Simulation summary

rock-salt SmTe (space group Fm-3m), 4f electrons in the valence; r2SCAN0; shear modulus (isotropic average): 24.2 GPa; tensile modulus (isotropic): 59.2 GPa; orientation-averaged Poisson's ratio: 0.224; single-crystal elastic constant C11: 89.4 GPa; single-crystal elastic constant C12: 8.8 GPa; single-crystal elastic constant C13: 8.8 GPa
high-temperature monoclinic Bi$_{2}$MoO$_{6}$; r2SCAN+D3 (remark: D3 may have made this false); ΔE$_{f}$: -1.76 eV atom⁻¹